Simulation summary

Compound  Space group  System  Functional  Remark  Result  observed
gallium monoarsenide  -  -  PBE+SOC  doubtful: the gap is so narrow that the bands may be crossed or inverted  computed bandgap 0.05 eV  band gap = 1.4 eV (zincblende)
tetragonal MoMnBa₂Se₆  I4/m  -  GGA-PBEsol  not the ground state; doubtful: a reported test of magnetic order or of stability may not show what is said of it  highest spin moment of any atom 3.398 Bohr magnetons  -
orthorhombic SnSi₂O₆  C222  -  mBJ  -  computed lowest direct bandgap 5.264 eV  -
cubic HgKCl₃  Pm-3m  -  vdW-DF-cx  -  average DOS within approximately ±0.2 eV of the Fermi level 0.046 states/eV per atom; modulus of rigidity (Hill average) 13.25 GPa; Young's modulus (Voigt–Reuss–Hill average) 36.14 GPa; elastic tensor component C11 80.61 GPa; elastic tensor component C12 26.05 GPa; elastic tensor component C44 7.79 GPa  -
monoclinic ZnHg₅SSe₅  Pm  -  Stillinger-Weber (force field)  -  compression modulus 57 GPa  -
orthorhombic ZrSi₂O₆  C222  pressurized to 4 GPa  HSE06@PBE  -  computed bandgap 6.83 eV  -
monoclinic ordered HfSe₁.₂₅Te₀.₇₅  Cm  Cm site ordering, fraction of unlike pairs = 50%  PBE+D3(BJ)  -  theoretical density 7.898 g/cm³; mean NN distance 2.716 Å; a-axis lattice constant 26.26 Å; cell parameter along the b axis 3.762 Å; unit cell dimension c 6.532 Å; lattice angle β of the conventional cell 103.7 deg  -
SnNBr  -  two-dimensional structure  HSE06@PBE  -  IP 7.05 eV  -